With the study of adsorption in HSE06 (starting from r²SCAN's structures), we obtain for the (010) surface plane of ZrSi2-type hafnium digermanide an adsorption energy of S by HSE06 of -1.16 eV.